DFT results

compound  case  functional  remark  ¹⁷O quadrupole coupling C_Q (eQV_zz/h) [MHz]
low-density amorphous InGaZnO4 (5.53 g/cm³)  O atom (bonded to 2 In and 2 Ga at 1.87 to 2.59 Å), defect-free, quenched sample 4  LAK on r2SCAN geometries  such values missed their lab check; a learned potential made the glass  -2.27